r²SCANh gives BaCu₁₄O₈ (space group P3₁21) a computed bandgap of 1.9 eV.
HSE06+D3 gives Be₃I₄Br₂ (space group Pna2₁) a computed bandgap of 5.2 eV.
vdW-DF3-opt2 gives Ba₂Al (space group C2/m) a computed bandgap of 0.0 eV.
GW (G₀W₀@r²SCAN) predicts that Sr₃AgHBrF₃ (space group Imm2) (start: r²SCAN) has a computed bandgap of 2.5 eV.
HSE06+D3 gives β-SnS a computed bandgap of 0.3 eV. Measurements on SnS (orthorhombic, Pnma) find a band gap of 1.1 eV (approximate).
r2SCAN gives TlIn₈Pb₂ (space group I4/mmm) a computed bandgap of 0.0 eV.
HSE06 gives CuZn₂GaTe₄ (space group I-42m) a computed bandgap of 1.7 eV.
HSE06 predicts that HfSn₃O₈ (space group Pmmm) has a computed bandgap of 3.4 eV.